DFT results

Task: estimate the HSE06 hybrid DFT result for LiScSn2O6 (space group R3) (-1.2% uniaxial strain along [0001]) (remark: without LO-TO splitting).
Answer: top zone-centre optical mode 722 cm^-1

Q: What does r2SCAN meta-GGA give for Pb2CdS2Se (space group Cm) (+3% biaxial strain in the (001) plane, other dimensions held) (remark: without LO-TO splitting)?
A: The top zone-centre optical mode is 256 cm^-1.

Task: estimate the DFT (PBEsol) result for BaAuIn$_{2}$Si (barium gold indium silicide) (space group I4mm) (remark: without LO-TO splitting).
Answer: top zone-centre optical mode 303 cm^-1

Q: What does HSE06 hybrid DFT give for La$_{3}$Sb$_{2}$Te (space group P-3m1) (remark: without LO-TO splitting)?
A: The top zone-centre optical mode is 147 cm^-1.

Q: What does r2SCAN meta-GGA give for NaAgCdGeSe4 (space group I-4) (remark: without LO-TO splitting)?
A: The top zone-centre optical mode is 273 cm^-1.

Task: estimate the DFT (PBEsol) result for the W-Fe compound W$_{5}$Fe (space group P4/mmm) (remark: without LO-TO splitting).
Answer: top zone-centre optical mode 234 cm^-1

Task: estimate the DFT (PBEsol) result for K$_{2}$Li$_{2}$PtO$_{4}$ (potassium lithium platinum oxide) (space group C2/m) (uniaxial strain ∥ [001]: +1%) (remark: without LO-TO splitting).
Answer: top zone-centre optical mode 698 cm^-1

Q: What does r2SCAN meta-GGA give for the Zr-Pt-Sn compound ZrPtSn (space group F-43m) (remark: without LO-TO splitting)?
A: The top zone-centre optical mode is 191 cm^-1.

Task: estimate the PET-OMAD-S+D3(BJ) (machine-learned potential) result for cadmium cyanamide (space group I-42d) (under biaxial strain of +1.5% in the (100) plane) (remark: without LO-TO splitting).
Answer: top zone-centre optical mode 2073 cm^-1

Task: estimate the r2SCAN meta-GGA result for YTlSe$_{2}$ (yttrium thallium selenide) (space group P6$_{3}$/mmc) (ε$_{biax}$ = +2% in the (0001) plane, all other strains zero) (remark: without LO-TO splitting).
Answer: top zone-centre optical mode 219 cm^-1

Task: estimate the MACE-MPA-0 (machine-learned potential) result for the Ti-Pt compound Ti$_{3}$Pt$_{4}$ (space group I4/mmm) (remark: without LO-TO splitting).
Answer: top zone-centre optical mode 256 cm^-1

Q: What does rev-vdW-DF2 give for GaBNAs (space group P-6m2) (under biaxial strain of -1% in the (0001) plane) (remark: without LO-TO splitting)?
A: The top zone-centre optical mode is 942 cm^-1.

Q: What does SevenNet-0 (machine-learned potential) give for Lu2Si2O7 (space group P21/c) (remark: without LO-TO splitting)?
A: The top zone-centre optical mode is 1125 cm^-1.

Q: What does DFT (PBEsol) give for FeNi7 (space group Fm-3m) (remark: without LO-TO splitting)?
A: The top zone-centre optical mode is 312 cm^-1.

Task: estimate the r²SCAN+D3(BJ) result for argon (space group Pm-3n) (pressurized to 3 GPa) (remark: without LO-TO splitting).
Answer: top zone-centre optical mode 213 cm^-1

Q: What does DFT (PBEsol) give for W$_{3}$TiV$_{2}$C$_{6}$ (tungsten titanium vanadium carbide) (space group P3m1) (remark: without LO-TO splitting)?
A: The top zone-centre optical mode is 719 cm^-1.

Task: estimate the PET-MAD-S 1.6 (machine-learned potential) result for PbCd2SSe2 (space group P-3m1) (remark: without LO-TO splitting).
Answer: top zone-centre optical mode 221 cm^-1

Q: What does rVV10 give for In$_{3}$Ga$_{5}$Se$_{5}$S$_{3}$ (space group P3m1) (ε$_{biax}$ = +1.5% in the (0001) plane, all other strains zero) (remark: without LO-TO splitting)?
A: The top zone-centre optical mode is 283 cm^-1.

Q: What does DFT (PBEsol) give for the La-Ag-Mg-Cd compound LaAgMgCd$_{4}$ (space group P4/mmm) (remark: without LO-TO splitting)?
A: The top zone-centre optical mode is 192 cm^-1.

Q: What does BLYP give for LaAuO$_{2}$ (lanthanum gold oxide) (space group R-3m) (under biaxial strain of +0.5% in the (0001) plane) (remark: without LO-TO splitting)?
A: The top zone-centre optical mode is 571 cm^-1.

Task: estimate the r2SCAN meta-GGA result for TiO2 (space group Fd-3m) (remark: without LO-TO splitting).
Answer: top zone-centre optical mode 650 cm^-1
In the lab, TiO2 (rutile, P42/mnm) shows a highest zone-centre phonon of 826 cm⁻¹ (Raman-active B2g mode).

Task: estimate the r2SCAN meta-GGA result for CaY$_{2}$SnO$_{6}$ (calcium yttrium tin oxide) (space group R3) (under biaxial strain of +4.5% in the (10-10) plane) (remark: without LO-TO splitting).
Answer: top zone-centre optical mode 569 cm^-1

Q: What does DFT (PBEsol) give for Ca$_{2}$AuO$_{2}$Cl (space group R-3m) (remark: without LO-TO splitting)?
A: The top zone-centre optical mode is 605 cm^-1.

Task: estimate the DFT (PBEsol) result for Zn$_{2}$OSe (space group P3m1) (pressurized to 1 GPa) (remark: without LO-TO splitting).
Answer: top zone-centre optical mode 474 cm^-1